Calculated properties

r²SCAN molecular dynamics gives the recoil ejection of SiF3 from the surface of HF-modified H-Si(111) (originally one H on each top Si, 5.2 HF/nm² added) (6.271 eV of recoil energy imparted along the outward normal to the entire SiF3 moiety, attached via 1 Si–Si bond with its Si lying 1.13 Å beneath the topmost atom, 1.15 nm² simulation cell, 0 K, single run) a PE gain (t = 146.8 fs) of 4.49 eV and a PE gain (t = 191.8 fs) of 4.76 eV.

r²SCAN molecular dynamics predicts that one impact of a neutral 25 eV He atom on bare W(100) slab (incidence: normal, impact parameters: 1.18 Å (first-layer W) and 1.37 Å (W, 1.5 Å deep), slab temperature: 0 K, depth origin: topmost host atom, positive downward) (remark: one trajectory, not a mean) has a PE gain (t = 0.4 fs) of 0.03 eV, a PE gain (t = 2.2 fs) of 0.12 eV, a PE gain (t = 4.1 fs) of 0.33 eV, a PE gain (t = 6 fs) of 1.01 eV, a PE gain (t = 8 fs) of 4.48 eV and a PE gain (t = 10.1 fs) of 6.23 eV.